formula & space group & functional & result \\
\hline
Ba3O & Cmme, No. 67 & HSE & formation energy per atom -1.28 eV atom⁻¹ \\
zirconium monotelluride & Fm-3m, No. 225 & HSE & DOS within ~0.2 eV of EF 0.768 states/eV per atom; ⟨vF⟩ 7.865 10⁵ m/s; ΔE relative to P-6m2 506.5 meV per atom \\